First-principles data

[AM05] monoclinic ZnMoO4, Re atom occupying a Zn lattice site, 1 out of 4: total spin magnetic moment of the cell = 1.041 μB
[BEEF-vdW] rhombohedral LuH2Br in R-3m, no. 166, isolated sheet, 1 ML: CBM depth below vacuum = 3.37 eV